Crystal & Symmetry & Method & Remark & Alloy formation energy referenced to the Fm-3m phases of silver and iron [meV per atom] \\
\hline
Ag3 Fe1 & #221 & PBEsol & not the ground state; doubtful & 376.6 \\
Ag1 Fe1 & #123 & MACE-MPA-0 (machine-learned potential) & doubtful: the cell and its end members may not have kept one structure & 364.5 \\